Calculated properties

formula & theory & remark & 0 K thermochemical threshold energy [eV] \\
\hline
gas-phase dissociative electron attachment e⁻ + Si(NMe2)3(NEtMe) → Si(NMe2)2(NEtMe) + NMe2⁻ & r²SCAN-D4//ωB97X-D3(BJ) & not checked against measurements & 3.43 \\
the gas-phase ion-pair formation e⁻ + PCl2(NHtBu) → PCl(NHtBu)⁺ + Cl⁻ + e⁻ & r²SCAN-D4//ωB97X-D3(BJ) & not checked against measurements & 6.47 \\
the gas-phase dissociative ionization e⁻ + Si(OH)(OtBu)2 → Si(OtBu)2 + OH⁺ + 2 e⁻ & ωB97M-V//ωB97X-D3(BJ) & not checked against measurements & 16.25 \\
gas-phase dissociative ionization e⁻ + GaMe2(SMe) → GaMe(SMe)⁺ + CH3 + 2 e⁻ & PBE0-D3(BJ)//ωB97X-D3(BJ) & not checked against measurements & 9.47 \\